Q: What does PBE give for KNaNiF4 (Fmm2) (-2% biaxial strain in the (110) plane)?
A: The mean atomic volume is 14.2 Å3/atom.

Q: What does PBEsol give for SnGe2SiO8 (P2/m) (+1% biaxial strain in the (001) plane)?
A: The mean atomic volume is 9.8 Å3/atom.